Computed values

Cs2PdSb2 in Cmcm | PET-OMat-S (machine-learned potential) | average volume per atom: 41 Å³ per atom